DFT results

formula & system & theory & remark & change in the same atom's Si 2p binding energy on introducing the defect [eV] \\
\hline
model 2 of the SiO2/Si(001) interface & Si atom (bonded to 1 H at 1.49 Å, 1 O at 1.63 Å and 2 Si at 2.29 to 2.32 Å; bonded to the added H; 2.3 Å into the Si from the interface) at an O vacancy with added H (charge 0; spin moment 1 μB; 1.1 Å into the Si from the interface) in a stack & HSE06 ΔSCF & atoms' shifts narrowly missed their lab check; one small model of the interface; the mean of any spin-split line; the passivant doesn't stay bonded at the defect; the frozen core made Si's shifts 12% too large in test molecules & -0.35 \\